Simulation summary

Within optB88-vdW//r2SCAN+rVV10, the reaction [C2H2N3]* + Mo(CO)6 → [C2H2N3]Mo(CO)5* + CO at a full inhibitor layer of 1,2,4-triazole (bound by triazole + OH* → C2H2N3* + H2O; 3.4 per nm²) on non-crystalline SiO2 with 4.1 surface OH groups per square nanometer (lateral cell area: 1.45 nm²) (remark: not checked against measurements; an unconfirmed saddle; one patch of a glass that a learned potential made; the slab has a lower form) is found to have an energy of the transition state with respect to the separated reactants of 0.65 eV and a reaction barrier from the adsorbed state of 1.39 eV.